DFT results

Ag4Rb2S3 (No. 12) / HSE12 / calculated largest gap near EF: 1.276 eV / calculated energy separation between the highest filled and lowest empty states: 1.276 eV
Mg2Pb2S3Se (No. 6), Cl incorporated on the S sublattice (site 3 of 3), 1 of 12 replaced / r2SCAN+rVV10 / calculated largest gap near EF: 0.898 eV / calculated energy separation between the highest filled and lowest empty states: 0.000 eV
Ag4O4STe (No. 198), Fe incorporated on the Ag sublattice (6-fold site), 1 of 16 replaced / HSE (remark: doubtful) / calculated largest gap near EF: 0.771 eV
1T-TiS2 (P-3m1), Cr substituting for Ti, 1 in 9 / PBE0 (remark: doubtful: the moment doesn't fit the electron count, so bands are partly filled on this k-mesh) / calculated largest gap near EF: 0.758 eV / calculated energy separation between the highest filled and lowest empty states: 0.000 eV / net spin magnetic moment per cell: 2.75 μ_B / largest atomic spin magnetic moment: 2.923 μ_B [experimental value: undoped TiS2 (C6 (CdI2 type), P-3m1): optical gap 0.7 eV (298 K, near-stoichiometric, slightly Ti-rich)]
antifluorite sodium selenide / evGW0@r2SCAN / calculated largest gap near EF: 3.816 eV / calculated energy separation between the highest filled and lowest empty states: 3.816 eV
Cs2H4Pt (No. 136) / DD-r2SCANH / calculated largest gap near EF: 5.803 eV / calculated energy separation between the highest filled and lowest empty states: 5.803 eV
orthorhombic calcium hafnate (No. 62), neutral Ca-on-Hf antisite, calculated in a cell of 40 atoms / r²SCAN / calculated largest gap near EF: 4.894 eV / calculated energy separation between the highest filled and lowest empty states: 0.000 eV
ordered ZrS1.5Se0.5, nanosheet / HSE / calculated largest gap near EF: 1.677 eV / calculated energy separation between the highest filled and lowest empty states: 1.677 eV